Formula	Case	Theory	Remark	Result
bare (001) surface of the monoclinic polymorph of WO3	ordered monolayer of the carboxylic acid C11H5F17O2 (R-COOH → RCOO* + H*, R = 1H,1H,2H,2H-perfluorodecyl, H* on a surface anion), grafting density 3.69 molecules/nm², 2 per simulation cell	rev-vdW-DF2	protons moved, so the layer isn't quite the equation's product	number of gauche bonds in the tails 0 per cell; mean number of bonds to the surface 1 per molecule; mean bond length from the molecule's O to the surface's W 2.23 Å
pristine (100) facet of Cu	ordered monolayer of the alkyne C14H26 (R-C≡CH → RCC* + ½ H2, R = dodecyl), grafting density 5.26 molecules/nm², 2 per simulation cell	rev-vdW-DF2	-	number of gauche bonds in the tails 0 per cell; mean number of bonds to the surface 5.5 per molecule; mean bond length from the molecule's C to the surface's Cu 2.13 Å
TiO2 (anatase, (101) surface, no adsorbates)	ordered monolayer of the amine C4H11N (R-NH2 → RNH2*, R = butyl), grafting density 5.17 molecules/nm², 2 per simulation cell	rev-vdW-DF2	-	number of gauche bonds in the tails 0 per cell; mean number of bonds to the surface 1 per molecule; mean bond length from the molecule's N to the surface's Ti 2.33 Å
α-cristobalite SiO2(101) with 4.9 single silanols per nm²	ordered monolayer of the aminosilane C10H16F9NSi (O-H* + R-SiMe2(NMe2) → O-SiMe2R* + HNMe2, R = 1H,1H,2H,2H-perfluorohexyl), 2.45 molecules per nm², 2 per cell	rev-vdW-DF2	-	number of gauche bonds in the tails 0 per cell; mean number of bonds to the surface 1 per molecule; mean bond length from the molecule's Si to the surface's O 1.69 Å
bare monoclinic HfO2(-111)	ordered monolayer of the alcohol C18H38O (R-OH → RO* + H*, R = octadecyl, H* on a surface anion), 4.58 molecules per nm², 2 per cell	rev-vdW-DF2	protons moved, so the layer isn't quite the equation's product	number of gauche bonds in the tails 0 per cell; mean number of bonds to the surface 1 per molecule; mean bond length from the molecule's O to the surface's Hf 2.18 Å
hydroxyl-terminated α-Al2O3(0001) (bridging OH, 15.3 nm⁻²)	ordered monolayer of the aminosilane C8H21NSi (O-H* + R-SiMe2(NMe2) → O-SiMe2R* + HNMe2, R = butyl), grafting density 2.56 molecules/nm², 2 per simulation cell	rev-vdW-DF2	-	number of gauche bonds in the tails 0 per cell; mean number of bonds to the surface 1 per molecule; mean bond length from the molecule's Si to the surface's O 1.67 Å
bare wurtzite ZnO(10-10)	ordered monolayer of the thiol C4H10S (R-SH → RS* + H*, R = butyl, H* on a surface anion), grafting density 4.47 molecules/nm², 3 per simulation cell	rev-vdW-DF2	-	number of gauche bonds in the tails 0 per cell; mean number of bonds to the surface 1.33 per molecule; mean bond length from the molecule's S to the surface's Zn 2.32 Å
pristine (110) facet of Mo	ordered monolayer of the phosphonic acid C8H19O3P (R-PO(OH)2 → RPO3H* + ½ H2, R = octyl), grafting density 4.77 molecules/nm², 1 per simulation cell	rev-vdW-DF2	-	number of gauche bonds in the tails 0 per cell; mean number of bonds to the surface 3 per molecule; mean bond length from the molecule's O to the surface's Mo 2.27 Å
pristine (0001) facet of Co	ordered monolayer of the phosphonic acid C12H27O3P (R-PO(OH)2 → RPO3* + H2, R = dodecyl), grafting density 3.17 molecules/nm², 1 per simulation cell	rev-vdW-DF2	-	number of gauche bonds in the tails 0 per cell; mean number of bonds to the surface 4 per molecule; mean bond length from the molecule's O to the surface's Co 2.01 Å
pristine (110) facet of W	ordered monolayer of the sulfonic acid C10H5F17O3S (R-SO3H → RSO3* + ½ H2, R = 1H,1H,2H,2H-perfluorodecyl), grafting density 2.83 molecules/nm², 1 per simulation cell	rev-vdW-DF2	-	number of gauche bonds in the tails 0 per cell; mean number of bonds to the surface 3 per molecule; mean bond length from the molecule's O to the surface's W 2.26 Å
bare TiN(100)	ordered monolayer of the carboxylic acid C11H5F17O2 (R-COOH → RCOO* + ½ H2, R = 1H,1H,2H,2H-perfluorodecyl), 3.2 molecules per nm², 2 per cell	rev-vdW-DF2	-	number of gauche bonds in the tails 0 per cell; mean number of bonds to the surface 2 per molecule; mean bond length from the molecule's O to the surface's Ti 2.08 Å
pristine (111) facet of Ir	ordered monolayer of the phosphonic acid C12H27O3P (R-PO(OH)2 → RPO3H* + ½ H2, R = dodecyl), grafting density 3.93 molecules/nm², 1 per simulation cell	rev-vdW-DF2	-	number of gauche bonds in the tails 0 per cell; mean number of bonds to the surface 2 per molecule; mean bond length from the molecule's O to the surface's Ir 2.16 Å
clean Cu2O(111) surface	ordered monolayer of the sulfonic acid C12H26O3S (R-SO3H → RSO3* + H*, R = dodecyl, H* on a surface anion), grafting density 4.84 molecules/nm², 3 per simulation cell	rev-vdW-DF2	a non-stoichiometric surface may be more stable; not every molecule is bonded to the surface; protons moved, so the layer isn't quite the equation's product; includes a rearrangement of the surface	number of gauche bonds in the tails 0 per cell; mean number of bonds to the surface 0.67 per molecule; mean bond length from the molecule's O to the surface's Cu 1.88 Å
bare Ru(0001)	ordered monolayer of the phosphonic acid C11H25O3P (R-PO(OH)2 → RPO3H* + ½ H2, R = undecyl), 3.17 molecules per nm², 1 per cell	rev-vdW-DF2	-	number of gauche bonds in the tails 0 per cell; mean number of bonds to the surface 3 per molecule; mean bond length from the molecule's O to the surface's Ru 2.24 Å
bare (-111) surface of the monoclinic polymorph of ZrO2	ordered monolayer of the phosphonic acid C10H6F17O3P (R-PO(OH)2 → RPO3H* + H*, R = 1H,1H,2H,2H-perfluorodecyl, H* on a surface anion), grafting density 3.38 molecules/nm², 3 per simulation cell	rev-vdW-DF2	protons moved, so the layer isn't quite the equation's product	number of gauche bonds in the tails 0 per cell; mean number of bonds to the surface 2 per molecule; mean bond length from the molecule's O to the surface's Zr 2.19 Å
pristine (111) facet of Ag	ordered monolayer of the carboxylic acid C9H18O2 (R-COOH → RCOO* + ½ H2, R = octyl), grafting density 4.63 molecules/nm², 1 per simulation cell	rev-vdW-DF2	-	number of gauche bonds in the tails 0 per cell; mean number of bonds to the surface 3 per molecule; mean bond length from the molecule's O to the surface's Ag 2.35 Å
clean AlN(10-10) surface	ordered monolayer of the thiol C18H38S (R-SH → RS* + H*, R = octadecyl, H* on a surface anion), grafting density 4.32 molecules/nm², 2 per simulation cell	rev-vdW-DF2	-	number of gauche bonds in the tails 0 per cell; mean number of bonds to the surface 1.5 per molecule; mean bond length from the molecule's S to the surface's Al 2.39 Å
H-terminated Ge(100)-(2×1) (one H per dimer atom)	ordered monolayer of the alkene C14H28 (Ge-H* + R-CH=CH2 → Ge-CH2CH2R*, R = dodecyl), grafting density 3.13 molecules/nm², 1 per simulation cell	rev-vdW-DF2	-	number of gauche bonds in the tails 0 per cell; mean number of bonds to the surface 1 per molecule; bond length from the molecule's C to the surface's Ge 2.01 Å
Si(111), with one H on each top Si atom	ordered monolayer of the alkene C10H20 (Si-H* + R-CH=CH2 → Si-CH2CH2R*, R = octyl), 3.91 molecules per nm², 2 per cell	rev-vdW-DF2	-	number of gauche bonds in the tails 0 per cell; mean number of bonds to the surface 1 per molecule; mean bond length from the molecule's C to the surface's Si 1.91 Å